With r2SCAN, we obtain for the Bi_Ge-Bi_Ge associate in diamond-cubic germanium (at the experimental lattice parameters, charge state 0) (remark: such values missed their lab check; one k-point can split like atoms by about 0.3 eV) an initial-state EB(defective) − EB(pristine) for Ge 2p, averaged over 3 atoms 2.9 Å from the defect center of -0.12 eV, an initial-state EB(defective) − EB(pristine) for Ge 2p, averaged over 3 atoms 3.9 Å from the defect center of -0.03 eV, an initial-state EB(defective) − EB(pristine) for Ge 2p, averaged over 3 atoms 4.4 Å from the defect center of -0.03 eV, an initial-state EB(defective) − EB(pristine) for Ge 2p, averaged over 2 atoms 4.6 Å from the defect center of 0.01 eV, an initial-state EB(defective) − EB(pristine) for Ge 2p, averaged over 2 atoms 4.8 Å from the defect center of 0.08 eV and an initial-state EB(defective) − EB(pristine) for Ge 2p, averaged over 3 atoms 4.9 Å from the defect center of 0.08 eV.